DFT results

At the r²SCAN+D3(BJ) level, Hg3As2Br2 [P-1] shows a calculated electronic band gap of 1.01 eV.
According to r²SCAN-L, Zn2SSe [I-42d] has a calculated electronic band gap of 1.95 eV.